Q: What does HISS give for Mo₃AlGa₂Sb₃ in Fmm2, orthorhombic (-2.4% equibiaxial strain in (100))?
A: The volume is 16.0 Å³ per atom.

Task: estimate the GGA-PBEsol result for TiPtHg in P4/nmm, tetragonal (+1.2% shear, axes [100] and [001]).
Answer: theoretical band gap 0.00 eV

Task: estimate the PET-MAD-S 1.6 (machine-learned potential) result for In3Ga3Sb2As3P in Cm.
Answer: volume 27.0 Å³ per atom

Task: estimate the optB86b-vdW+SOC result for VPtGa in P-62m.
Answer: density of states within about 0.2 eV of the Fermi level 0.990 states/eV per atom, largest spin moment on one atom 0.519 μB and largest orbital moment on one atom, in size 0.037 μB

Experimentally, unstrained Nb (Im-3m) has a band gap of 0 eV (a metal, no gap).
Task: estimate the HSE03+SOC result for Nb in Im-3m (-1.5% uniaxial strain along [001]).
Answer: theoretical band gap 0.00 eV

Task: estimate the GGA-PBEsol result for La₂FeSn in R3m, rhombohedral (remark: not the ground state; without LO-TO splitting).
Answer: highest zone-center phonon frequency 196 cm⁻¹

Q: What does r²SCAN give for MgGa₂Ge in P4/mmm, tetragonal (remark: doubtful: it relaxed to a cell whose proportions differ from the given one's by over 8%)?
A: The formation energy is 0.04 eV per atom.

Task: estimate the GGA-PBEsol result for SrZn₂Ga₃ in P6/mmm, hexagonal.
Answer: resistivity times mean free path, ρλ (in the basal plane) 10.20 10⁻¹⁶ Ω m², resistivity times mean free path, ρλ (along c) 10.12 10⁻¹⁶ Ω m², Poisson's ratio (Hill average) 0.313, longitudinal speed of sound in a polycrystal 3.856 km/s, transverse speed of sound in a polycrystal 2.011 km/s and elastic Debye temperature 250.2 K